rev-vdW-DF2 predicts that Sn2BiSbSe6 (No. 146) has a SnBiSe3–SnSbSe3 mixing energy (R-3 endmembers as reference) of 0.119 meV per atom.